Computed values

* Pd3Pb2Te2 (Pmmn): r2SCAN calculated energy gap 0.0 eV
* HfSiAs (I4/mmm, #139): r2SCAN calculated energy gap 0.0 eV
* KNaMoO4 (C2/m, #12): G0W0 with spin-orbit coupling calculated energy gap 7.3 eV
* RbScS2 (R-3m, #166), start: r²SCAN: GW (G₀W₀@r²SCAN) calculated energy gap 3.5 eV
* reidite (ZrSiO4) (I4_1/a, #88): DD-r²SCANH with spin-orbit coupling calculated energy gap 7.0 eV [lab value: ZrSiO4 (phase not stated): band gap 6.5 eV]
* In4TiGe3O14 (P21): HSE06 calculated energy gap 3.2 eV
* ScIrBi (Cmcm, #63): r²SCAN+rVV10 calculated energy gap 0.0 eV
* ceria (CeO2) (Fm-3m, #225): HSE06 calculated energy gap 3.6 eV [lab value: band gap 3.19 eV]